DFT results

1. Mg3Fe3Ti2O12 (P1): r2SCAN meta-GGA density ρ 4.33 g/cc, formation energy with respect to competing phases 38 meV per atom, cohesive energy 5.65 eV per atom
2. TlFeS2 (C2/m): r2SCAN+rVV10 enthalpy of formation -0.56 eV per atom